Zn0.5Fe0.5Cr2O4 (space group Fd-3m), configurationally random alloy by r2SCAN+U -> formation energy from the elements -2.21 eV/atom
m-hafnium oxide, Si(Hf)-Y(Hf) by DFT-HSE06 (remark: some electrons of Si_Hf–Y_Hf(-2) may be the host's own) -> (-1/-2) defect level above the top of the valence band 5.07 eV, (-1/-2) defect level below the bottom of the conduction band 0.61 eV
monoclinic C2H4LiO5P (space group P21/c), (010) surface, H-terminated, with Li beneath, from the bulk band edges by DFT-HSE06 -> E_vac − E_CBM 1.00 eV
rhombohedral U3CdNa4N8 (space group R-3m), O(N), Wyck. 18h, x/a = 0.15, y/b = 0.85, z/c = 0.1 by r2SCAN with HSE06 band edges -> (+1/0) defect level above the top of the valence band 1.25 eV, (+1/0) defect level below the bottom of the conduction band 1.02 eV
3R-silver indium oxide, Cl(O) by r2SCAN with HSE06 band edges -> (+1/0) defect level above the top of the valence band 1.56 eV, (+1/0) defect level below the bottom of the conduction band 0.06 eV
trigonal Bi4Mg5Ba (space group P-3m1), excess electron self-trapped as a small polaron by r2SCAN+rVV10 (remark: no self-trapped carrier was found) -> polaron stabilization energy 0.00 eV
double perovskite NbCrSr2O6, (100) surface, CrNbO4-terminated, with Sr2O2 beneath, from the bulk band edges by r2SCAN+U -> E_vac − E_CBM 2.99 eV
tetragonal neptunium tetrachloride (space group I41/amd), (101) surface, Cl-terminated, with Cl and 2 Cl beneath by r2SCAN+rVV10 -> surface relaxation Δz of the outer Cl atoms (relative to the slab center, outward positive) 0.59 Å
monoclinic ordered WSe0.5S1.5 (space group Pm), V(Se) by r2SCAN+rVV10 with HSE06 band edges -> (0/-1) defect level above the top of the valence band 1.04 eV, (0/-1) defect level below the bottom of the conduction band 0.50 eV
orthorhombic V4KO10 (space group Cmcm), (011) surface, V-terminated, with 2 O, O, 3 O, 2 V, KO, O, V, O, O, O, O, V, O, KO, 2 V, 3 O, O, 2 O, V, V, 2 O, O and 3 O beneath by DFT-r2SCAN -> surface relaxation Δz of the outer V atoms (relative to the slab center, outward positive) -0.05 Å
orthorhombic GaZnON (space group Pca21), V(Ga) by r2SCAN with HSE06 band edges (remark: further charges may be stable) -> ZPL energy for electron capture by the +3 charge state 1.41 eV, relaxation energy for electron capture in charge state +3 0.85 eV, ⟨ħω⟩ (e⁻ capture, initial q = +3) 46 meV, lower limit on the Huang–Rhys factor for electron capture by a center of charge +3 18.3, classical barrier for nonradiative electron capture in the +3 charge state 0.09 eV, emission peak energy for radiative electron capture in charge state +3 0.56 eV
InZr2C MAX phase, V(C)^0, C-rich chemical potentials by DFT-r2SCAN -> unrelaxed E_form 3.71 eV, change in net magnetic moment 0.0 μ_B
Mn2AlB2 (space group P4/mbm), (100) surface, ending in Mn over B by DFT-r2SCAN -> work function Φ 4.54 eV
cubic ordered Cd0.75Zn0.25Te (space group P-43m), Te(Zn) by DFT-HSE06 -> (-1/-2) defect level above the top of the valence band 1.53 eV, (-1/-2) defect level below the bottom of the conduction band 0.18 eV
monoclinic Y4AsTe2Se (space group P2/m), (001) surface, terminated by a half layer of Te, with 2 Y beneath by r2SCAN+rVV10 -> surface formation energy 1.09 J/m²
orthorhombic MgLi2Br4 (space group Cmmm), Br(i) by DFT-HSE06 -> (+1/0) defect level above the top of the valence band 2.27 eV, (+1/0) defect level below the bottom of the conduction band 3.53 eV, (0/-1) defect level above the top of the valence band 2.90 eV, (0/-1) defect level below the bottom of the conduction band 2.90 eV